Simulation summary

r²SCAN gives Na6Al2AsP3 [Cm] a mean distance from As to its 2 nearest neighbours of 2.512 Å and a mean distance from P to its 2 nearest neighbours of 2.412 Å. DD-RSH-CAM gives monoclinic Sn2ZrF8 [C2/m, monoclinic] a calculated smallest direct gap of 6.877 eV.